crystal  symmetry  case  method  remark  result
Mg5YPt  Cmcm  Cu_Pt center, sublattice concentration 1/6  SOGGA11  -  electronic density of states near the Fermi level (within about 0.4 eV) 0.488 states/eV per atom
Ti2Ru3Ga  P4/mmm  neutral Ti vacancy, 24-atom cell  BEEF-vdW  -  electronic density of states near the Fermi level (within about 0.4 eV) 0.679 states/eV per atom
ZrNb2N3  R32  neutral Zr-on-Nb antisite (site 2 of 2), 48-atom cell  PBEsol  -  electronic density of states near the Fermi level (within about 0.4 eV) 0.334 states/eV per atom
Hf6TiC7  R-3m  -  optB88-vdW  -  electronic density of states near the Fermi level (within about 0.4 eV) 0.143 states/eV per atom
LaNiSiN  P4/nmm  neutral La vacancy, 32-atom cell  rMS-RPBEl  -  electronic density of states near the Fermi level (within about 0.4 eV) 0.436 states/eV per atom
PtNi3Al4  I4/mmm  neutral Al-on-Pt antisite, 32-atom cell  r²SCAN+SOC  -  electronic density of states near the Fermi level (within about 0.4 eV) 0.373 states/eV per atom
ordered Sn0.1875Ge0.0625Si0.75  Cm  neutral Sn_Si center (site 11 of 12), 32-atom supercell  r2SCAN  -  electronic density of states near the Fermi level (within about 0.4 eV) 0.086 states/eV per atom
Co3GaAl3  R-3m  In_Ga center, sublattice concentration 1/4  HISS  -  electronic density of states near the Fermi level (within about 0.4 eV) 0.275 states/eV per atom; spin polarization P close to the Fermi level 1.11 %; total spin magnetic moment of the cell 10.52 μB; largest on-site spin moment 1.032 μB
AgInSn  F-43m  -  PBEsol  doubtful  electronic density of states near the Fermi level (within about 0.4 eV) 0.336 states/eV per atom
Mg2PtGaO6  R3  Cd substituting for Ga, 1 in 4  OFR2  -  electronic density of states near the Fermi level (within about 0.4 eV) 0.466 states/eV per atom
Zr3Ta2AlC2  P3m1  -  HSE06  -  electronic density of states near the Fermi level (within about 0.4 eV) 0.487 states/eV per atom
LaB4C4  P-6m2  -  WC  -  electronic density of states near the Fermi level (within about 0.4 eV) 0.337 states/eV per atom